## rhombohedral KRb2Au3Sb2 in R-3m, barium-for-potassium substitution, 1 in every 4 substituted
PBEsol results
remark: doubtful
substitution energy: -0.31 eV

## CaC<sub>2</sub>-II in C2/c, substitutional phosphorus impurity at the carbon site, site fraction 1/16
PW91 results
substitution energy: 0.82 eV

## monoclinic KSbSe<sub>2</sub> in P2/c, substitutional bromine impurity at the selenium site (site 2 of 2), site fraction 1/16
LDA results
remark: doubtful: it includes the strain energy of another functional's geometry
substitution energy: -0.98 eV

## orthorhombic ZrO<sub>2</sub> in Ccce, substitutional niobium impurity at the zirconium site, (110)-oriented, in-plane biaxial strain of +2%, 1 of 8 sites doped
PET-OMat-S (machine-learned potential) results
substitution energy: 3.41 eV

## Ni3S4 in I41/amd, Cu substituting for Ni (4-fold site), 1 in 12
r2SCAN results
substitution energy: 0.44 eV

## MgCu4Sn in F-43m, Al substituting for Mg, 1 in 4
MACE-MPA-0 (machine-learned potential) results
substitution energy: 0.58 eV

## cubic SrTiO<sub>3</sub>, substitutional tantalum impurity at the titanium site, site fraction 1/8
PBEsol results
remark: doubtful: it includes the strain energy of another functional's geometry
substitution energy: 0.60 eV

## TiTaAl4 in Amm2, Ge substituting for Al (site 3 of 4), 1 in 24
RPBE results
remark: doubtful: it includes the strain energy of another functional's geometry
substitution energy: 0.62 eV

## monoclinic Sb<sub>4</sub>AsPS<sub>4</sub> in Cm, substitutional chlorine impurity at the sulfur site (site 4 of 4), site fraction 1/12
PBEsol results
remark: doubtful
substitution energy: -0.40 eV

## hexagonal NbSnS<sub>2</sub> in P6<sub>3</sub>/mmc, substitutional selenium impurity at the sulfur site, site fraction 1/16
r2SCAN results
substitution energy: 0.55 eV

## NaCl-type ThN, substitutional sulfur impurity at the nitrogen site, site fraction 1/16
r2SCAN+SOC results
remark: doubtful: it includes the strain energy of another functional's geometry
substitution energy: 0.13 eV

## tetragonal In<sub>2</sub>AlP<sub>2</sub>Sb in I-4m2, substitutional lead impurity at the indium site, site fraction 1/10
PBE results
remark: doubtful
substitution energy: 1.07 eV

## monoclinic YScAl<sub>4</sub>N<sub>6</sub> in Cm, substitutional sulfur impurity at the nitrogen site (next to 3 Al and 1 Sc), site fraction 1/18
r2SCAN results
substitution energy: 2.66 eV

## InGaSSe, substitutional bromine impurity at the sulfur site in a sheet, site fraction 1/9
PBE results
remark: doubtful
substitution energy: 0.72 eV

## monoclinic BeCl<sub>2</sub> in C2/c, substitutional oxygen impurity at the chlorine site, site fraction 1/20
r2SCAN+D3(BJ) results
substitution energy: 1.15 eV

## rhombohedral HfSiC<sub>2</sub> in R3m, substitutional boron impurity at the silicon site, site fraction 1/7
MACE-MPA-0 (machine-learned potential) results
substitution energy: 1.84 eV

## TaNb5N6 in Pmm2, F substituting for N (site 4 of 4), 1 in 12
SevenNet-0 (machine-learned potential) results
substitution energy: 0.26 eV

## cubic ordered Sc<sub>0.25</sub>In<sub>0.75</sub>N in P-43m, substitutional carbon impurity at the nitrogen site, site fraction 1/16
LDA results
remark: doubtful: it includes the strain energy of another functional's geometry
substitution energy: 4.24 eV

## monoclinic Ga<sub>5</sub>AlP<sub>3</sub>As<sub>3</sub> in Pm, substitutional bismuth impurity at the arsenic site (site 2 of 3), site fraction 1/6
r2SCAN+SOC results
remark: doubtful: it includes the strain energy of another functional's geometry
substitution energy: 1.80 eV

## SnSTe in P3m1, Cl substituting for S (site 1 of 2), 1 in 8
rev-vdW-DF2 results
remark: doubtful: it includes the strain energy of another functional's geometry
substitution energy: -0.62 eV

## tetragonal WGe<sub>2</sub> in I4/mmm, substitutional gallium impurity at the germanium site, site fraction 1/18
PBE results
substitution energy: -0.22 eV

## rhombohedral SrCdF<sub>4</sub> in R-3m, substitutional scandium impurity at the strontium site, site fraction 1/4
WC results
substitution energy: 0.85 eV

## hexagonal Mg<sub>3</sub>BN<sub>3</sub> in P6<sub>3</sub>/mmc, substitutional silicon impurity at the boron site, site fraction 1/8
PET-OMat-S (machine-learned potential) results
substitution energy: 2.67 eV

## monoclinic Sc<sub>4</sub>In<sub>3</sub>N<sub>7</sub> in C2/m, substitutional oxygen impurity at the nitrogen site (site 3 of 4), site fraction 1/14
PBE results
substitution energy: -2.42 eV